{"compound": "ZrBi", "space_group": "Cmcm, orthorhombic", "system": "Bi 4f, reference: bismuth, in space group 166", "method": "DFT (r2SCAN)", "binding energy from the Fermi level [eV]": 156.37, "binding energy shift [eV]": -0.63, "initial state part of the shift [eV]": -0.52, "screening part of the shift [eV]": -0.11}
{"compound": "Ir₄Si₅", "space_group": "P2₁/m, monoclinic", "system": "Ir 4f, reference: iridium, in space group 225", "method": "DFT (r2SCAN)", "binding energy from the Fermi level [eV]": 60.69, "binding energy shift [eV]": -0.11, "initial state part of the shift [eV]": -0.66, "screening part of the shift [eV]": 0.55}
{"compound": "ScCo12B6", "space_group": "R-3m", "system": "Co 2p core level, reference: CoTe2, in space group 164", "method": "DFT (r2SCAN)", "binding energy from the Fermi level [eV]": 778.28, "binding energy shift [eV]": 0.22, "initial state part of the shift [eV]": 0.60, "screening part of the shift [eV]": -0.37}
{"compound": "fluorite-type NiSi₂", "system": "Ni 2p, reference: NiAl, in space group 221", "method": "DFT (r2SCAN)", "binding energy from the Fermi level [eV]": 854.41, "binding energy shift [eV]": 1.61, "initial state part of the shift [eV]": 1.60, "screening part of the shift [eV]": 0.01}
{"compound": "AuIn₂", "space_group": "Fm3̄m, cubic", "system": "In 3d5/2", "method": "hybrid DFT (HSE06)", "binding energy from the Fermi level [eV]": 441.63}
{"compound": "Ti₇WN₈", "space_group": "Fm3̄m, cubic", "system": "W 4f, reference: tungsten, in space group 229", "method": "DFT (r2SCAN)", "binding energy from the Fermi level [eV]": 32.22, "binding energy shift [eV]": 0.82, "initial state part of the shift [eV]": 1.22, "screening part of the shift [eV]": -0.40}
{"compound": "Hf₂Pt₉In", "space_group": "P4/mmm, tetragonal", "system": "Hf 4f, reference: hafnium, in space group 194", "method": "DFT (r2SCAN)", "binding energy from the Fermi level [eV]": 15.13, "binding energy shift [eV]": 0.93, "initial state part of the shift [eV]": 0.48, "screening part of the shift [eV]": 0.44}
{"compound": "L12 Fe₃Ga", "system": "Ga 2p, reference: gallium, in space group 64", "method": "DFT (r2SCAN)", "binding energy from the Fermi level [eV]": 1116.05, "binding energy shift [eV]": -0.35, "initial state part of the shift [eV]": -0.38, "screening part of the shift [eV]": 0.03}
{"compound": "orthorhombic V₂C", "system": "V 2p, reference: vanadium, in space group 229", "method": "DFT (r2SCAN)", "binding energy from the Fermi level [eV]": 512.65, "binding energy shift [eV]": 0.55, "initial state part of the shift [eV]": 0.46, "screening part of the shift [eV]": 0.09}
{"compound": "TaNiGe", "space_group": "Pnma, orthorhombic", "system": "Ge 3d, reference: germanium, in space group 227", "method": "DFT (r2SCAN)", "binding energy from the Fermi level [eV]": 28.53, "binding energy shift [eV]": -0.83, "initial state part of the shift [eV]": -0.60, "screening part of the shift [eV]": -0.23}
{"compound": "Mo3S4", "space_group": "R-3", "system": "Mo 3d core level, reference: molybdenum, in space group 229", "method": "DFT (r2SCAN)", "binding energy from the Fermi level [eV]": 227.58, "binding energy shift [eV]": -0.32, "initial state part of the shift [eV]": -0.15, "screening part of the shift [eV]": -0.16}
{"compound": "C40 TaSi₂", "system": "Ta 4f, reference: tantalum, in space group 229", "method": "DFT (r2SCAN)", "binding energy from the Fermi level [eV]": 22.42, "binding energy shift [eV]": 0.82, "initial state part of the shift [eV]": 0.68, "screening part of the shift [eV]": 0.14}